Calculations on CaAl2SiO6 in C2 with r2SCAN shifted to the HSE06 gap yield an onset of direct absorption at 1 per μm of 6.82 eV, a calculated onset above band gap of 0.29 eV, an onset of direct absorption at 10 per μm of 7.87 eV, a direct absorption at 589 nm of 0.00 per μm and an efficiency of an ideal solar cell 0.5 μm thick by direct absorption of 0.0 %.
With r2SCAN+rVV10 shifted to the HSE06 gap, we obtain for C2H12N2O7P2 in No. 2 an onset of direct absorption at 1 per μm of 8.20 eV, a calculated onset above band gap of 0.66 eV, an onset of direct absorption at 10 per μm of 9.20 eV, a direct absorption at 589 nm of 0.00 per μm and an efficiency of an ideal solar cell 0.5 μm thick by direct absorption of 0.0 %.
With r2SCAN+rVV10 shifted to the HSE06 gap, we obtain for SbHCl6 in No. 2 an onset of direct absorption at 1 per μm of 3.35 eV, a calculated onset above band gap of 0.10 eV, an onset of direct absorption at 10 per μm of 3.62 eV, a direct absorption at 589 nm of 0.00 per μm and an efficiency of an ideal solar cell 0.5 μm thick by direct absorption of 1.9 %.
Calculations on Cs3Cd2Br5Cl2 in No. 139 with r2SCAN+rVV10 shifted to the HSE06 gap yield an onset of direct absorption at 1 per μm of 3.23 eV, a calculated onset above band gap of 0.44 eV, an onset of direct absorption at 10 per μm of 4.98 eV, a direct absorption at 589 nm of 0.00 per μm and an efficiency of an ideal solar cell 0.5 μm thick by direct absorption of 2.2 %.
Calculations on Mg2MnNb2O8 in No. 15 with r2SCAN+U shifted to the HSE06 gap yield an onset of direct absorption at 1 per μm of 3.85 eV, a calculated onset above band gap of 0.03 eV, an onset of direct absorption at 10 per μm of 3.94 eV, a direct absorption at 589 nm of 0.00 per μm and an efficiency of an ideal solar cell 0.5 μm thick by direct absorption of 0.2 %.
Calculations on GdAmV2O8 in No. 119 with r2SCAN shifted to the HSE06 gap yield an onset of direct absorption at 1 per μm of 3.02 eV, a calculated onset above band gap of 0.04 eV, an onset of direct absorption at 10 per μm of 4.39 eV, a direct absorption at 589 nm of 0.00 per μm and an efficiency of an ideal solar cell 0.5 μm thick by direct absorption of 2.1 %.
Calculations on AgCuPO4 in No. 14 with r2SCAN shifted to the HSE06 gap yield an onset of direct absorption at 1 per μm of 3.01 eV, a calculated onset above band gap of 0.02 eV, an onset of direct absorption at 10 per μm of 3.03 eV, a direct absorption at 589 nm of 0.00 per μm and an efficiency of an ideal solar cell 0.5 μm thick by direct absorption of 4.3 %.
Calculations on Rb3GeF7 in No. 127 with r2SCAN shifted to the HSE06 gap yield an onset of direct absorption at 1 per μm of 7.29 eV, a calculated onset above band gap of 0.29 eV, an onset of direct absorption at 10 per μm of 9.57 eV, a direct absorption at 589 nm of 0.00 per μm and an efficiency of an ideal solar cell 0.5 μm thick by direct absorption of 0.0 %.